1. clean (100) surface of germanium with p(2×2) ordering of buckled dimers, C atom (in C4H10AlO; bonded to 3 H and C; one of 2 alike) of the adsorbed product of the step AlMe2(OiPr) → AlMe(OiPr)* + Me*, coverage 0.78 per nm²: r²SCAN+rVV10 (remark: the product may have lower forms) bond length C-H 1.09 Å, bond length C-C 1.51 Å, height above the adsorbate-free surface's top heavy atom 2.3 Å
2. hexagonal boron nitride, ($\mathrm{O_{N}}$ + $\mathrm{V_{B}}$) complex, at the measured lattice, charge 0, spin 1, about C2v symmetry, nucleus: B with 3 N at 1.44 to 1.45 Å, 3.7 Å from the atom with the most spin, mean of 2 alike, the higher in isotropic coupling's size of 2 such: PBEsol on HSE06 geometries isotropic ¹¹B hyperfine coupling a 4.84 MHz, axial ¹¹B hyperfine coupling b (A∥ = a + 2b) 0.85 MHz, quadrupole coupling eQVzz/h of ¹¹B 3.42 MHz, net spin on the atom (in its Voronoi cell) 0.009 electrons
3. amorphous Ga-Zn oxide (Ga:Zn = 1:1), Ga atom (bonded to 4 O at 1.82 to 1.90 Å) (the higher in coupling of 2 such), defect-free, quenched sample 6: LAK on r²SCAN geometries (remark: such values missed their lab check; a learned potential made the glass) quadrupole coupling C_Q of ⁷¹Ga 24.7 MHz
4. La-doped ferroelectric orthorhombic HfO$_2$ (Pca2_1) with 12.5% of the cations substituted, the dopants clustered on neighboring sites and charge-compensating vacancies on 3.12% of the O sites, stress-free, Hf28La4O62 cell, uniform polarization reversal with oxygen crossing the cation planes, through Pbcm: r²SCAN+rVV10 (remark: the polar phase is strongly distorted) volume per cation site (at the transition state) 34.09 Å³, calculated band gap (at the transition state) 3.72 eV
5. decomposition of *HCOOH to *HCO and *OH on PF$_3$-modified Ru(0001) (PF$_3$ coverage 2.9 nm⁻²), 1.02 nm² cell: harmonic transition-state theory on r²SCAN+rVV10//rev-vdW-DF2 (remark: the same calculation in rev-vdW-DF2 missed its lab check on clean surfaces' barriers) log10 of the forward rate constant in s⁻¹ (200 °C) 8.5, log10 of the forward rate constant in s⁻¹ (300 °C) 9.1, log10 of the forward rate constant in s⁻¹ (400 °C) 9.6, log10 of the backward rate constant in s⁻¹ (300 °C, per site at unit coverages) 4.4
6. dissociation of adsorbed SiH$_2$F into adsorbed SiHF and H on Pt(111): rev-vdW-DF2 (remark: the saddle is mainly another motion than the bond's breaking) Si-H distance in the transition state (breaking bond) 1.50 Å, magnitude of the transition state's imaginary frequency (rigid slab) 43 cm-1, net Bader charge on the adsorbate in the transition state 0.57 e, zero-point correction to the forward barrier -0.01 eV
7. Mg at the Σ3 (111)[1-10] symmetric tilt grain boundary in bcc W, substituting for W, 1.44 solute atoms per nm²: PBEsol + SOC + Landauer transport (remark: the same calculation in r2SCAN missed its lab check on pure metals' clean boundaries; may not be converged) specific resistance added to the clean boundary's 0.010 fΩ m², specific resistance 1.45 fΩ m², mean electron reflection probability 53.5 %, Landauer conductance per area 0.3682 ×10¹⁵ S/m²
8. bare CoSi2(111), ending in a Si-Co-Si trilayer, ordered monolayer of the thiol C18H38S (R-SH → RS* + ½ H2, R = octadecyl): rev-vdW-DF2 (remark: this kind of calculation missed its lab check) packing density with the lowest energy per molecule (out of 3.28, 4.1 and 5.47) 3.28 molecules/nm²